Computed values

Crystal	Symmetry	System	Method	Remark	Result
AgCdCsTe2	#119	(100) face, slab thickness = 9.1 Å	DFT-r2SCAN	-	computed Eg 1.5 eV
Ca2Sr5	#12	Hf incorporated on the Ca sublattice (Hf_Ca), on 1 of 8 sublattice sites	DFT-PBEsol	-	DOS near EF (about ±0.4 eV) 1.449 states/eV per atom
AlAu4Pd	#38	(010) face, slab thickness = 4.0 Å	DFT (LDA)	doubtful	DOS near EF (about ±0.2 eV) 0.442 states/eV per atom
InIrMgZr	#216	Cd incorporated on the In sublattice (Cd_In), on 1 of 8 sublattice sites	DFT-HSE06	-	computed highest occupied to lowest unoccupied eigenvalue gap 0.000 eV